HSE06 gives Y<sub>2</sub>Ni<sub>4</sub>CuP<sub>3</sub> (P-4m2) a density of states within about 0.4 eV of the Fermi level of 0.321 states/eV per atom.
LDA predicts that germanium-site nickel (Ni<sub>Ge</sub>) (site 1 of 2) in Y<sub>8</sub>Ge<sub>5</sub>Te (I-4) (1 of 10 replaced) has a density of states within about 0.4 eV of the Fermi level of 0.651 states/eV per atom.
HISS gives carbon-site silicon (Si<sub>C</sub>) (next to 1 Al) in Y<sub>5</sub>Al<sub>3</sub>C<sub>4</sub> (P4/mbm) (1 of 16 replaced) a density of states within about 0.4 eV of the Fermi level of 0.207 states/eV per atom.
TM gives Al<sub>5</sub>N<sub>4</sub>P (Imm2) a density of states within about 0.4 eV of the Fermi level of 0.051 states/eV per atom.
BEEF-vdW predicts that Y<sub>2</sub>Rh<sub>3</sub>Au (R-3m) has a density of states within about 0.4 eV of the Fermi level of 0.799 states/eV per atom.
HSE06 gives Ca<sub>2</sub>ZrPd<sub>9</sub> (P4/mmm) a density of states within about 0.4 eV of the Fermi level of 0.323 states/eV per atom.
MS-PBEl predicts that CaPb3Cu4As4F4 (I4mm) has a density of states within about 0.4 eV of the Fermi level of 0.344 states/eV per atom.
r²SCAN predicts that nitrogen-site arsenic (As<sub>N</sub>) in CsBiN (C2/m) (1 of 8 replaced) has a density of states within about 0.4 eV of the Fermi level of 0.549 states/eV per atom.